| Formula | Space group | Functional | Formation energy [eV/atom] | experiment |
|---|---|---|---|---|
| alpha-tungsten disilicide | - | PET-OMAD-S (machine-learned potential) | -0.44 | formation enthalpy -91.8 kJ/mol |
| LaLu3Zr4O14 | R-3m | GGA-PBEsol | -3.49 | - |